compound & symmetry & method & remark & energy of mixing from SrPbHf2O6 and SrPbHf2S6 in the Imm2 structure [meV/atom] \\
\hline
SrPbHf2S2O4 & Cm & DFT-LDA & doubtful: it includes the strain energy of another functional's geometry & 37.29 \\